With r2SCAN, we obtain for Zn₂PdSr₂ in C2/m, #12 an unscreened Drude plasma energy of 3.42 eV, a lowest unscreened intraband plasma energy over electric-field directions of 2.85 eV, a lowest volume plasmon energy E_p of 10.39 eV, a −ε_1/ε_2 at 633 nm of 0.69, an absorptance averaged over the solar spectrum in the opaque limit of 35 % and a luminous transmittance of a 10 nm thick film of 37 %.
Calculations on SnBa₃O in Imma, #74 with r²SCAN+rVV10 yield an occupation n_2p per O atom of 5.3 and a centre of gravity of the occupied O 2p states with respect to the Fermi energy of -3.87 eV.
With r2SCAN, we obtain for Pd₂HfLi₂ in I4/mmm, #139 a N(E_F) of 0.44 per eV per atom.
Calculations on Ce₈C₄O₃ in C2/m, #12 with r2SCAN yield a bare plasma frequency ω_pl of 2.71 eV, a root mean square (RMS) electron velocity on the Fermi surface of 2.30 ×10⁵ m/s, a λ × ρ_0 of 21.5 ×10⁻¹⁶ Ω m², a minimum plasma energy ħω_p of 2.68 eV, a maximum plasma energy ħω_p of 2.75 eV and a figure of merit ρλ along the optimal transport axis of 21.0 ×10⁻¹⁶ Ω m².
Calculations on Nb₂LaRb₂O₇Cl in P4/mmm, #123 with r2SCAN yield an occupation n_4d per Nb atom of 2.5, a mean energy of the filled niobium 4d states measured from the valence band edge of -3.84 eV, an occupation n_2p per O atom of 4.9, a mean energy of the filled oxygen 2p states measured from the valence band edge of -2.37 eV, an occupation n_3p per Cl atom of 5.8 and a mean energy of the filled chlorine 3p states measured from the valence band edge of -0.56 eV.
Calculations on Ag₂RbBr₃ in Cmcm, #63 with r²SCAN+rVV10 yield a volume of 31.5 Å^3/atom.
Calculations on CmCl3 in P63/m with r²SCAN shifted to the HSE06 gap yield a static index of refraction (electronic only) of 1.90, an ion-clamped dielectric constant of 3.63, an index of refraction n for 589 nm light of 1.94, a birefringence Δn at long wavelengths of 0.045, a Δn at 589 nm of 0.048 and an Abbe number of 43.
With r2SCAN, we obtain for Pt₆Mg₅Ge in Cmmm, #65 an occupation n_5d per Pt atom of 9.3, a centre of gravity of the occupied Pt 5d states with respect to the Fermi energy of -3.65 eV, an occupation n_4s per Ge atom of 1.6, a centre of gravity of the occupied Ge 4s states with respect to the Fermi energy of -9.55 eV, an occupation n_4p per Ge atom of 3.1 and a centre of gravity of the occupied Ge 4p states with respect to the Fermi energy of -4.89 eV.